Simulation summary

a-Al2O3 slab with 7.2 surface OH per nm², full inhibitor layer of bis(dimethylamino)dimethylsilane (bound by SiMe2(NMe2)2 + H* → SiC4H12N* + C2H7N), 1.11 nm² cell, 1.8 molecules per nm²
functional: r²SCAN+rVV10
remark: one patch of a glass that a learned potential made; the full layer is bonded otherwise than a lone molecule; the slab has a lower form
largest pinhole diameter after desorption of the least strongly bound molecule: 7.0 Å
fraction of surface area covered by the molecules' vdW spheres: 0.73
diameter of the largest pinhole in the layer: 3.0 Å
average layer height above the surface, taken at the molecules' uppermost atoms: 3.6 Å

pristine W(110), full inhibitor layer of (dimethylamino)dimethyl(octyl)silane (bound by SiMe2(nOct)(NMe2) → SiC11H26N* + CH3*), 1.48 nm² cell, 1.3 molecules per nm²
functional: r²SCAN+rVV10
remark: this form may be reached only by further steps
largest pinhole diameter after desorption of the least strongly bound molecule: 4.1 Å
fraction of surface area covered by the molecules' vdW spheres: 0.95
diameter of the largest pinhole in the layer: 1.2 Å
average layer height above the surface, taken at the molecules' uppermost atoms: 7.8 Å

pristine TiN(100), full inhibitor layer of butanethiol (bound by BuSH → C4H9S* + ½ H2), 1.78 nm² cell, 5.6 molecules per nm²
functional: r²SCAN+rVV10
remark: its electronic state is in doubt
largest pinhole diameter after desorption of the least strongly bound molecule: 0.3 Å
fraction of surface area covered by the molecules' vdW spheres: 1
diameter of the largest pinhole in the layer: 0.1 Å
average layer height above the surface, taken at the molecules' uppermost atoms: 7.6 Å